Simulation summary

PET-OMAD-S (machine-learned potential) gives Li$_{2}$Al$_{2}$SeS$_{3}$ (Amm2, No. 38) (P1 ordering, 50% unlike pairs) a transverse wave speed c$_{T}$ in a polycrystalline solid of 2.637 km s⁻¹ and a Θ$_{D}$ (elastic) of 321.7 K. WC predicts that CaHF (P4222) (remark: doubtful: it includes the strain energy of another functional's geometry) has an energy relative to the ordered F-43m structure of -8.292 meV per atom. r²SCAN gives MnS2 (Fd-3m) (on the lattice of TiS2) a mean NN distance of 2.368 Å and an average nearest-neighbor distance at the 6-coordinate Mn site of 2.368 Å. GGA-PBEsol predicts that Pb$_{2}$RuTaO$_{6}$ (P4/mmm, No. 123) (at p = 10 GPa) has an average DOS within approximately ±0.2 eV of the Fermi level of 0.327 states/eV per atom, an electron spin polarization in an energy window around E$_{F}$ of -27.63 % and a largest on-site spin moment of 0.466 μB. rev-vdW-DF2 gives Hf$_{2}$Sn$_{3}$Te$_{10}$ (P-3m1, No. 164) a volume per atom of 31.3 A^3/atom. r²SCAN predicts that MgBeZn$_{2}$Se$_{4}$ (I-42m, No. 121) has an average electron effective mass of 0.18 m_e. PET-OMAD-S (machine-learned potential) gives Ge2SnS2Te (P-3m1) an E$_{f}$ of -0.26 eV per atom. GGA-PBEsol predicts that Cs$_{3}$Bi (cesium bismuthide) (P6$_{3}$/mmc, No. 194) (with the lattice vectors of Fr$_{3}$Bi) has an average DOS within approximately ±0.2 eV of the Fermi level of 0.530 states/eV per atom. PET-OMat-S (machine-learned potential) predicts that Ba$_{2}$CN$_{2}$H$_{2}$ (P-3m1, No. 164) (remark: without LO-TO splitting) has a highest-frequency Γ mode without LO–TO splitting of 2057 1/cm. optB86b-vdW predicts that Hf$_{2}$MoMn$_{3}$ (R-3m, No. 166) has a volume per atom of 14.9 A^3/atom. r²SCAN gives TaPd$_{6}$Zn (P4/mmm, No. 123) (at p = 9 GPa) a volume per atom of 14.3 A^3/atom. PET-MAD-S 1.6 (machine-learned potential) predicts that Mg$_{4}$HgS$_{5}$ (R-3m, No. 166) has an E$_{f}$ of -1.35 eV per atom.